Relaxed structures from a DFT study of these cases:
- H2 adsorbed on amorphous Al2O3 with 7.2 OH per nm², carrying the product of O-H* + Ru(EtCp)(NC4H4) → O-Ru(EtCp)* + pyrrole
- the reaction Ru(EtCp)* + H2 → RuH* + EtCpH on amorphous Al2O3 with 7.2 OH per nm², carrying the product of O-H* + Ru(EtCp)(NC4H4) → O-Ru(EtCp)* + pyrrole
- the reaction Ru(EtCp)* + H2 → RuH(EtCp)* + H* (with that H on an atom that held the fragment) on amorphous Al2O3 with 7.2 OH per nm², carrying the product of O-H* + Ru(EtCp)(NC4H4) → O-Ru(EtCp)* + pyrrole

They can include metastable forms and reference structures, such as a clean host or a free molecule. Learned potentials proposed many of the starting structures, and made any amorphous part.

A slab (Al36C7H22O61Ru), relaxed in r2SCAN+rVV10 with the first 52 atoms held:
127
Lattice="10.3634 0 0 -0.0736 10.699 0 0 0 30" pbc="T T F"
H 0.559 4.656 6
H 9.607 0.713 6.199
H 5.632 10.403 6.731
O 0.467 5.129 6.829
O 9.748 10.666 6.761
H 9.216 6.821 7.071
O 5.081 10.394 7.52
H 5.85 3.325 7.611
H 1.074 0.032 7.696
O 8.667 6.339 7.703
O 9.895 2.857 7.856
O 7.309 9.059 7.923
O 7.394 1.112 8.008
O 5.21 2.731 8.013
O 2.407 3.369 8.13
Al 9.449 4.684 8.081
Al 1.776 5.05 8.104
O 2.843 6.349 8.106
Al 8.641 10.293 8.097
O 1.708 0.529 8.281
Al 1.059 2.227 8.485
Al 5.694 1.061 8.626
O 7.882 4.029 8.639
O 9.609 8.793 8.656
Al 8.473 2.212 8.85
Al 5.698 9.097 8.78
Al 8.071 7.672 8.858
O 3.776 9.044 9.201
Al 3.864 3.176 9.336
O 0.419 4.942 9.326
O 9.387 0.712 9.424
Al 3.141 7.388 9.432
O 4.031 1.361 9.509
O 6.329 7.542 9.528
Al 2.936 10.63 9.5
O 5.972 10.427 9.972
Al 6.879 4.149 10.114
O 0.801 2.328 10.245
O 5.134 4.168 10.174
Al 10.305 8.272 10.16
O 1.593 7.613 10.329
O 9.011 7.104 10.36
O 7.605 2.534 10.503
O 2.728 4.054 10.619
Al 0.226 0.58 10.739
O 4.096 6.629 10.674
Al 0.954 4.024 10.781
O 1.936 10.629 10.955
O 7.274 5.504 11.122
Al 5.875 6.843 11.183
O 9.971 9.604 11.252
Al 4.009 4.947 11.604
Al 8.885 5.934 11.694
Al 5.945 10.142 11.673
O 10.065 4.563 11.965
Al 8.078 1.784 12.055
Al 1.967 7.271 12.082
O 9.825 1.377 12.206
O 6.34 8.408 12.173
O 7.239 0.341 12.448
O 2.453 5.646 12.56
O 5.228 5.946 12.614
O 4.443 10.545 12.584
O 0.251 7.459 12.703
Al 2.559 10.381 12.706
O 4.501 3.551 12.77
Al 10.046 9.161 12.899
O 2.744 8.518 13.051
O 7.592 3.034 13.178
O 2.302 1.425 13.322
O 8.626 5.955 13.505
O 0.873 10.214 13.544
Al 0.429 1.214 13.708
Al 3.478 2.584 13.827
Al 5.993 3.28 13.775
Al 9.716 4.398 13.817
Al 7.014 8.513 13.832
O 8.774 8.698 14.014
Al 5.048 0.117 14.292
O 0.313 2.932 14.349
Al 2.275 5.349 14.299
Al 5.118 6.119 14.313
O 5.024 1.874 14.513
Al 9.962 7.07 14.488
O 0.567 5.552 14.566
H 1.239 3.257 14.682
O 2.642 3.745 14.817
O 6.477 7.133 14.78
O 6.481 9.968 14.751
O 9.427 0.916 14.915
O 6.036 4.688 14.904
O 3.479 6.563 14.86
Al 2.835 8.333 14.919
O 3.593 10.003 15.03
Al 7.627 5.632 15.056
O 8.643 4.148 15.294
O 0.981 8.082 15.261
Al 8.007 10.615 15.491
Al 9.068 2.497 15.808
O 8.831 6.741 15.937
H 0.668 8.75 15.886
O 7.523 1.512 16.197
H 8.537 7.59 16.328
H 6.734 1.758 16.682
H 2.186 2.326 16.709
H 5.074 2.715 16.717
O 3.216 8.379 16.74
O 8.503 9.434 16.691
Ru 3.254 10.382 17.11
O 9.904 2.548 17.312
H 2.862 7.741 17.361
C 2.522 1.628 17.461
H 10.253 3.387 17.61
H 8.459 9.684 17.615
C 4.915 2.579 17.79
H 0.686 0.421 17.85
H 3.682 4.35 17.909
C 3.828 1.579 18.017
C 1.725 0.606 18.078
H 5.391 4.648 18.249
H 5.84 2.21 18.25
C 4.57 3.943 18.395
C 3.835 0.507 18.987
C 2.461 10.632 19.053
H 4.369 3.862 19.465
H 4.695 0.2 19.566
H 2.155 9.81 19.683

A slab (Al36H14O61Ru), relaxed in r2SCAN+rVV10 with the first 52 atoms held:
112
Lattice="10.3634 0 0 -0.0736 10.699 0 0 0 30" pbc="T T F"
H 0.559 4.656 6
H 9.607 0.713 6.199
H 5.632 10.403 6.731
O 0.467 5.129 6.829
O 9.748 10.666 6.761
H 9.216 6.821 7.071
O 5.081 10.394 7.52
H 5.85 3.325 7.611
H 1.074 0.032 7.696
O 8.667 6.339 7.703
O 9.895 2.857 7.856
O 7.309 9.059 7.923
O 7.394 1.112 8.008
O 5.21 2.731 8.013
O 2.407 3.369 8.13
Al 9.449 4.684 8.081
Al 1.776 5.05 8.104
O 2.843 6.349 8.106
Al 8.641 10.293 8.097
O 1.708 0.529 8.281
Al 1.059 2.227 8.485
Al 5.694 1.061 8.626
O 7.882 4.029 8.639
O 9.609 8.793 8.656
Al 8.473 2.212 8.85
Al 5.698 9.097 8.78
Al 8.071 7.672 8.858
O 3.776 9.044 9.201
Al 3.864 3.176 9.336
O 0.419 4.942 9.326
O 9.387 0.712 9.424
Al 3.141 7.388 9.432
O 4.031 1.361 9.509
O 6.329 7.542 9.528
Al 2.936 10.63 9.5
O 5.972 10.427 9.972
Al 6.879 4.149 10.114
O 0.801 2.328 10.245
O 5.134 4.168 10.174
Al 10.305 8.272 10.16
O 1.593 7.613 10.329
O 9.011 7.104 10.36
O 7.605 2.534 10.503
O 2.728 4.054 10.619
Al 0.226 0.58 10.739
O 4.096 6.629 10.674
Al 0.954 4.024 10.781
O 1.936 10.629 10.955
O 7.274 5.504 11.122
Al 5.875 6.843 11.183
O 9.971 9.604 11.252
Al 4.009 4.947 11.604
Al 5.967 10.142 11.645
Al 8.897 5.957 11.705
O 10.03 4.548 11.936
Al 8.07 1.818 12.069
Al 1.914 7.21 12.057
O 9.802 1.361 12.175
O 6.352 8.427 12.189
O 4.448 10.576 12.435
O 7.087 0.475 12.52
O 2.455 5.632 12.592
O 5.213 5.966 12.641
O 0.158 7.354 12.608
Al 2.628 10.323 12.709
O 4.48 3.55 12.807
Al 10.054 9.086 12.891
O 2.641 8.475 12.999
O 7.678 3.149 13.17
O 2.319 1.408 13.48
O 8.537 5.873 13.532
O 0.863 10.186 13.55
Al 0.358 1.175 13.695
Al 6.022 3.326 13.741
Al 9.575 4.314 13.765
Al 6.994 8.488 13.87
Al 3.505 2.616 13.988
O 8.752 8.591 13.955
Al 5.141 0.174 14.124
O 0.256 2.91 14.254
Al 2.208 5.398 14.34
Al 5.062 6.155 14.347
Al 9.853 6.976 14.444
O 5.134 1.897 14.505
O 0.476 5.484 14.513
H 1.158 3.249 14.62
O 3.564 10.044 14.646
O 9.228 0.892 14.719
O 6.44 7.132 14.833
O 6.481 9.974 14.786
O 2.606 3.809 14.857
O 6.004 4.694 14.917
O 3.414 6.679 14.936
Al 2.682 8.436 14.918
Al 7.593 5.566 15.127
O 0.837 8.004 15.137
O 8.658 4.048 15.413
Ru 2.14 0.436 15.507
Al 7.962 10.636 15.576
Al 9.276 2.395 15.761
H 0.505 8.669 15.758
O 8.787 6.68 15.961
H 8.507 7.537 16.341
H 3.086 1.259 16.449
O 7.789 1.497 16.536
O 2.48 9.24 16.606
O 0.354 1.817 16.665
O 8.554 9.391 16.651
H 6.982 1.886 16.876
H 0.94 2.393 17.16
H 1.979 8.87 17.335
H 8.771 9.669 17.543

A slab (Al36H14O61Ru), relaxed in r2SCAN+rVV10 with the first 52 atoms held:
112
Lattice="10.3634 0 0 -0.0736 10.699 0 0 0 30" pbc="T T F"
H 0.559 4.656 6
H 9.607 0.713 6.198
H 5.632 10.403 6.731
O 0.467 5.129 6.828
O 9.748 10.666 6.761
H 9.216 6.821 7.071
O 5.081 10.394 7.52
H 5.85 3.325 7.611
H 1.074 0.032 7.696
O 8.667 6.339 7.703
O 9.895 2.857 7.856
O 7.309 9.059 7.923
O 7.394 1.112 8.008
O 5.21 2.731 8.013
O 2.407 3.369 8.13
Al 9.449 4.684 8.081
Al 1.776 5.05 8.104
O 2.843 6.349 8.106
Al 8.641 10.293 8.097
O 1.708 0.529 8.281
Al 1.059 2.227 8.485
Al 5.694 1.061 8.626
O 7.882 4.029 8.639
O 9.609 8.793 8.656
Al 8.473 2.212 8.85
Al 5.698 9.097 8.78
Al 8.071 7.672 8.858
O 3.776 9.044 9.201
Al 3.864 3.176 9.336
O 0.419 4.942 9.326
O 9.387 0.712 9.424
Al 3.141 7.388 9.432
O 4.031 1.361 9.509
O 6.329 7.542 9.528
Al 2.936 10.63 9.5
O 5.972 10.427 9.972
Al 6.879 4.149 10.114
O 0.801 2.328 10.245
O 5.134 4.168 10.174
Al 10.305 8.272 10.16
O 1.593 7.613 10.329
O 9.011 7.104 10.36
O 7.605 2.534 10.503
O 2.728 4.054 10.619
Al 0.226 0.58 10.739
O 4.096 6.629 10.674
Al 0.954 4.024 10.781
O 1.936 10.629 10.955
O 7.274 5.504 11.122
Al 5.875 6.843 11.183
O 9.971 9.604 11.252
Al 4.009 4.947 11.604
Al 8.88 5.947 11.696
Al 5.954 10.145 11.683
O 10.076 4.588 11.962
Al 1.967 7.242 12.043
Al 8.105 1.754 12.065
O 9.863 1.359 12.242
O 6.335 8.408 12.183
O 7.329 0.267 12.399
O 2.478 5.649 12.59
O 5.226 5.948 12.612
Al 2.59 10.412 12.646
O 4.47 10.576 12.625
O 0.293 7.471 12.716
O 4.507 3.546 12.819
O 2.787 8.534 12.886
Al 10.074 9.174 12.893
O 2.333 1.442 13.263
O 7.594 2.926 13.277
O 8.64 5.969 13.497
O 0.935 10.192 13.537
Al 0.507 1.197 13.756
Al 5.985 3.257 13.832
Al 9.755 4.479 13.813
Al 7.059 8.572 13.827
Al 3.474 2.579 13.881
O 8.824 8.674 13.997
O 0.27 2.957 14.32
Al 2.296 5.383 14.339
Al 5.153 6.156 14.307
Al 4.991 0.055 14.388
Al 10.023 7.14 14.53
O 4.997 1.846 14.598
O 0.588 5.592 14.584
H 1.222 3.289 14.672
Al 2.826 8.352 14.669
O 2.581 3.75 14.819
O 6.507 7.176 14.763
O 6.513 10.021 14.766
O 6.067 4.72 14.902
O 3.511 6.638 14.881
O 9.433 0.882 14.971
Al 7.652 5.701 15.054
O 3.669 9.779 15.107
O 8.675 4.228 15.315
O 1.129 8.067 15.279
Al 9.039 2.552 15.637
Al 7.956 10.666 15.611
O 8.857 6.807 15.943
H 0.933 8.748 16.003
O 7.535 1.641 16.224
H 8.531 7.655 16.323
Ru 0.996 0.971 16.536
H 6.683 1.95 16.536
O 8.359 9.467 16.785
O 10.149 2.46 17.051
O 0.776 9.823 17.106
H 9.244 9.564 17.171
H 2.198 1.291 17.501
H 0.074 3.112 17.692
H 1.313 9.689 17.895

A slab (Al36H14O61Ru), relaxed in r2SCAN+rVV10 with the first 52 atoms held:
112
Lattice="10.3634 0 0 -0.0736 10.699 0 0 0 30" pbc="T T F"
H 0.559 4.656 6
H 9.607 0.713 6.198
H 5.632 10.403 6.731
O 0.467 5.129 6.828
O 9.748 10.666 6.761
H 9.216 6.821 7.071
O 5.081 10.394 7.52
H 5.85 3.325 7.611
H 1.074 0.032 7.696
O 8.667 6.339 7.703
O 9.895 2.857 7.856
O 7.309 9.059 7.923
O 7.394 1.112 8.008
O 5.21 2.731 8.013
O 2.407 3.369 8.13
Al 9.449 4.684 8.081
Al 1.776 5.05 8.104
O 2.843 6.349 8.106
Al 8.641 10.293 8.097
O 1.708 0.529 8.281
Al 1.059 2.227 8.485
Al 5.694 1.061 8.626
O 7.882 4.029 8.639
O 9.609 8.793 8.656
Al 8.473 2.212 8.85
Al 5.698 9.097 8.78
Al 8.071 7.672 8.858
O 3.776 9.044 9.201
Al 3.864 3.176 9.336
O 0.419 4.942 9.326
O 9.387 0.712 9.424
Al 3.141 7.388 9.432
O 4.031 1.361 9.509
O 6.329 7.542 9.528
Al 2.936 10.63 9.5
O 5.972 10.427 9.972
Al 6.879 4.149 10.114
O 0.801 2.328 10.245
O 5.134 4.168 10.174
Al 10.305 8.272 10.16
O 1.593 7.613 10.329
O 9.011 7.104 10.36
O 7.605 2.534 10.503
O 2.728 4.054 10.619
Al 0.226 0.58 10.739
O 4.096 6.629 10.674
Al 0.954 4.024 10.781
O 1.936 10.629 10.955
O 7.274 5.504 11.122
Al 5.875 6.843 11.183
O 9.971 9.604 11.252
Al 4.009 4.947 11.604
Al 8.882 5.944 11.697
Al 5.949 10.143 11.684
O 10.075 4.576 11.961
Al 1.968 7.237 12.043
Al 8.09 1.758 12.057
O 9.848 1.367 12.233
O 6.333 8.408 12.186
O 7.324 0.269 12.397
O 2.48 5.645 12.592
O 5.226 5.945 12.612
O 4.464 10.584 12.622
O 0.289 7.457 12.708
Al 2.585 10.406 12.658
O 4.509 3.538 12.809
O 2.776 8.535 12.889
Al 10.075 9.156 12.891
O 2.319 1.425 13.337
O 7.587 2.938 13.252
O 8.641 5.958 13.496
O 0.919 10.195 13.532
Al 0.472 1.192 13.73
Al 5.989 3.256 13.831
Al 9.75 4.457 13.81
Al 7.06 8.568 13.832
Al 3.481 2.585 13.879
O 8.824 8.668 13.997
O 0.28 2.936 14.337
Al 2.298 5.379 14.344
Al 5.155 6.156 14.308
Al 5.003 0.054 14.385
Al 10.032 7.123 14.533
O 4.999 1.845 14.597
O 0.585 5.567 14.578
H 1.223 3.267 14.694
Al 2.82 8.351 14.677
O 2.597 3.749 14.827
O 6.512 7.169 14.763
O 6.531 10.029 14.763
O 6.066 4.716 14.901
O 3.515 6.635 14.882
O 9.495 0.868 15.014
Al 7.655 5.686 15.05
O 3.684 9.773 15.097
O 8.675 4.206 15.305
O 1.131 8.046 15.263
Al 7.985 10.656 15.613
Al 9.11 2.554 15.686
O 8.86 6.788 15.941
H 0.948 8.62 16.113
O 7.588 1.631 16.233
H 8.522 7.633 16.315
H 6.759 1.942 16.6
O 8.326 9.43 16.782
Ru 0.743 0.737 17.034
O 10.188 2.549 17.099
H 9.192 9.449 17.217
O 0.786 9.48 17.263
H 0.064 3.251 17.704
H 1.277 9.23 18.051
H 1.644 0.949 18.303

A slab (Al36H14O61Ru, net moment 2 μB), relaxed in r2SCAN+rVV10 with the first 52 atoms held:
112
Lattice="10.3634 0 0 -0.0736 10.699 0 0 0 30" pbc="T T F"
H 0.559 4.656 6
H 9.607 0.713 6.198
H 5.632 10.403 6.731
O 0.467 5.129 6.828
O 9.748 10.666 6.761
H 9.216 6.821 7.071
O 5.081 10.394 7.52
H 5.85 3.325 7.611
H 1.074 0.032 7.696
O 8.667 6.339 7.703
O 9.895 2.857 7.856
O 7.309 9.059 7.923
O 7.394 1.112 8.008
O 5.21 2.731 8.013
O 2.407 3.369 8.13
Al 9.449 4.684 8.081
Al 1.776 5.05 8.104
O 2.843 6.349 8.106
Al 8.641 10.293 8.097
O 1.708 0.529 8.281
Al 1.059 2.227 8.485
Al 5.694 1.061 8.626
O 7.882 4.029 8.639
O 9.609 8.793 8.656
Al 8.473 2.212 8.85
Al 5.698 9.097 8.78
Al 8.071 7.672 8.858
O 3.776 9.044 9.201
Al 3.864 3.176 9.336
O 0.419 4.942 9.326
O 9.387 0.712 9.424
Al 3.141 7.388 9.432
O 4.031 1.361 9.509
O 6.329 7.542 9.528
Al 2.936 10.63 9.5
O 5.972 10.427 9.972
Al 6.879 4.149 10.114
O 0.801 2.328 10.245
O 5.134 4.168 10.174
Al 10.305 8.272 10.16
O 1.593 7.613 10.329
O 9.011 7.104 10.36
O 7.605 2.534 10.503
O 2.728 4.054 10.619
Al 0.226 0.58 10.739
O 4.096 6.629 10.674
Al 0.954 4.024 10.781
O 1.936 10.629 10.955
O 7.274 5.504 11.122
Al 5.875 6.843 11.183
O 9.971 9.604 11.252
Al 4.009 4.947 11.604
Al 8.882 5.945 11.697
Al 5.949 10.143 11.683
O 10.075 4.575 11.961
Al 1.968 7.238 12.043
Al 8.087 1.757 12.056
O 9.847 1.368 12.233
O 6.333 8.408 12.186
O 7.325 0.266 12.397
O 2.479 5.645 12.592
O 5.226 5.946 12.612
O 4.464 10.584 12.622
O 0.288 7.456 12.706
Al 2.585 10.406 12.658
O 4.507 3.541 12.813
O 2.777 8.535 12.887
Al 10.075 9.156 12.892
O 2.317 1.426 13.337
O 7.582 2.936 13.25
O 8.643 5.96 13.494
O 0.918 10.197 13.532
Al 0.47 1.193 13.728
Al 5.987 3.254 13.836
Al 9.752 4.456 13.808
Al 7.061 8.568 13.831
Al 3.48 2.585 13.879
O 8.826 8.672 14.002
O 0.282 2.934 14.342
Al 2.299 5.38 14.344
Al 5.157 6.156 14.308
Al 5.003 0.054 14.386
Al 10.038 7.124 14.534
O 4.994 1.844 14.597
O 0.587 5.564 14.579
H 1.232 3.267 14.691
Al 2.819 8.35 14.676
O 2.594 3.748 14.831
O 6.515 7.17 14.763
O 6.53 10.028 14.764
O 6.066 4.717 14.901
O 3.517 6.634 14.881
O 9.499 0.865 15.02
Al 7.656 5.684 15.046
O 3.686 9.77 15.097
O 8.675 4.206 15.296
O 1.133 8.044 15.257
Al 7.983 10.657 15.612
Al 9.114 2.559 15.693
O 8.862 6.784 15.94
H 0.949 8.615 16.13
O 7.591 1.634 16.226
H 8.517 7.623 16.314
H 6.799 1.936 16.673
O 8.325 9.451 16.798
Ru 0.555 0.673 17.138
O 10.144 2.579 17.137
H 9.188 9.391 17.234
O 0.751 9.398 17.276
H 0.269 3.333 17.471
H 1.308 9.141 18.015
H 1.355 0.842 18.493

A slab (Al36C7H22O61Ru), relaxed in r2SCAN+rVV10 with the first 52 atoms held:
127
Lattice="10.3634 0 0 -0.0736 10.699 0 0 0 30" pbc="T T F"
H 0.559 4.656 6
H 9.607 0.713 6.199
H 5.632 10.403 6.731
O 0.467 5.129 6.829
O 9.748 10.666 6.761
H 9.216 6.821 7.071
O 5.081 10.394 7.52
H 5.85 3.325 7.611
H 1.074 0.032 7.696
O 8.667 6.339 7.703
O 9.895 2.857 7.856
O 7.309 9.059 7.923
O 7.394 1.112 8.008
O 5.21 2.731 8.013
O 2.407 3.369 8.13
Al 9.449 4.684 8.081
Al 1.776 5.05 8.104
O 2.843 6.349 8.106
Al 8.641 10.293 8.097
O 1.708 0.529 8.281
Al 1.059 2.227 8.485
Al 5.694 1.061 8.626
O 7.882 4.029 8.639
O 9.609 8.793 8.656
Al 8.473 2.212 8.85
Al 5.698 9.097 8.78
Al 8.071 7.672 8.858
O 3.776 9.044 9.201
Al 3.864 3.176 9.336
O 0.419 4.942 9.326
O 9.387 0.712 9.424
Al 3.141 7.388 9.432
O 4.031 1.361 9.509
O 6.329 7.542 9.528
Al 2.936 10.63 9.5
O 5.972 10.427 9.972
Al 6.879 4.149 10.114
O 0.801 2.328 10.245
O 5.134 4.168 10.174
Al 10.305 8.272 10.16
O 1.593 7.613 10.329
O 9.011 7.104 10.36
O 7.605 2.534 10.503
O 2.728 4.054 10.619
Al 0.226 0.58 10.739
O 4.096 6.629 10.674
Al 0.954 4.024 10.781
O 1.936 10.629 10.955
O 7.274 5.504 11.122
Al 5.875 6.843 11.183
O 9.971 9.604 11.252
Al 4.009 4.947 11.604
Al 8.889 5.937 11.697
Al 5.94 10.143 11.674
O 10.061 4.554 11.965
Al 8.073 1.788 12.06
Al 1.959 7.259 12.074
O 9.821 1.379 12.202
O 6.336 8.413 12.18
O 7.219 0.355 12.455
O 2.454 5.641 12.562
O 5.225 5.952 12.617
O 4.439 10.54 12.588
O 0.236 7.432 12.674
Al 2.557 10.374 12.702
O 4.503 3.554 12.775
Al 10.048 9.141 12.895
O 2.724 8.51 13.044
O 7.6 3.042 13.19
O 2.297 1.415 13.324
O 8.611 5.931 13.51
O 0.865 10.206 13.544
Al 0.419 1.203 13.703
Al 3.476 2.579 13.82
Al 5.994 3.277 13.79
Al 9.698 4.381 13.814
Al 7.016 8.518 13.84
O 8.776 8.647 13.991
Al 5.056 0.116 14.297
Al 2.263 5.346 14.298
Al 5.115 6.125 14.315
O 0.299 2.916 14.369
O 5.02 1.871 14.509
Al 9.932 7.052 14.468
O 0.553 5.541 14.555
H 1.245 3.249 14.684
O 2.614 3.733 14.8
O 6.471 7.139 14.789
O 6.502 9.984 14.772
O 9.397 0.91 14.896
O 6.032 4.692 14.909
O 3.47 6.564 14.871
Al 2.802 8.321 14.912
O 3.612 9.96 15.014
Al 7.621 5.619 15.07
O 0.944 8.069 15.221
O 8.654 4.141 15.322
Al 7.985 10.659 15.551
Al 9.15 2.5 15.808
H 0.633 8.739 15.842
O 8.822 6.731 15.945
O 7.567 1.573 16.276
H 8.521 7.573 16.338
O 8.446 9.463 16.741
H 2.489 2.429 16.798
O 3.05 8.427 16.755
H 7.052 1.745 17.064
H 5.109 2.058 17.08
Ru 3.376 10.413 17.067
O 10.053 2.46 17.282
H 2.695 7.81 17.395
C 2.958 1.743 17.487
H 8.873 9.767 17.543
H 0.064 3.276 17.614
C 4.353 1.545 17.654
H 6.609 0.128 18.319
C 2.278 0.855 18.393
H 1.203 0.78 18.468
H 5.453 8.602 18.62
C 4.552 0.515 18.651
C 3.256 0.131 19.138
C 5.796 10.677 19.111
C 5.774 9.198 19.477
H 6.768 8.861 19.773
H 2.984 10.081 19.889
H 6.209 0.571 19.97
H 5.095 9 20.307
